Computed values

- V_O–NH complex near the o-HfO2(100)/a-SiO2 interface, located 0.3 Å inside the orthorhombic HfO2 layer from interface 1: HSE06 (remark: one site in one model; a metastable level; a nearby site is lower; a lower state of another sort isn't counted; includes a wider rearrangement of the stack; its depth differs with its charge; this method missed its lab check) ε(+2/+1) above the valence band of orthorhombic-phase HfO2 1.99 eV